{"compound": "Ti3O", "space_group": "P6222", "method": "r²SCAN", "net spin moment [μB/atom]": 0.00}
{"compound": "intermetallic Re3Al", "space_group": "No. 223", "method": "GGA-PBE", "V/N [Å³/atom]": 14.8}
{"compound": "MnWCl7", "space_group": "C2/m", "method": "r²SCAN+rVV10", "maximum local magnetic moment [Bohr magnetons]": 4.27, "magnetic polarization J [T]": 0.00, "energy by which FM order is favored over the best competing order [meV per magnetic atom]": -5}
{"compound": "BaHf2O5", "space_group": "I4/mcm", "method": "r²SCAN", "ion-clamped dielectric constant (r²SCAN)": 4.27}
{"compound": "iron scandium oxide FeSc2O4", "space_group": "No. 141", "method": "r²SCAN+U", "net spin moment [μB/atom]": 0.00}
{"compound": "CaNH (calcium imide)", "space_group": "No. 62", "system": "start: HSE06", "method": "GW (G₀W₀@HSE06)", "theoretical energy gap [eV]": 4.60}
{"compound": "CuMgScS3", "space_group": "P63mc", "method": "r²SCAN+rVV10", "theoretical energy gap [eV]": 0.54}
{"compound": "lithium cadmium iodide LiCdI3", "space_group": "No. 156", "method": "r²SCAN+rVV10", "exfoliation energy [meV/Å²]": 15.9}